Calculated properties

| compound | space group | functional | remark | energy of mixing ΔE_mix (reference states: ZrC and HfC, both in space group Fm3̄m) [meV per atom] |
|---|---|---|---|---|
| Zr₃HfC₄ | Pm3̄m | r²SCAN | doubtful: it includes the strain energy of another functional's geometry | 2.300 |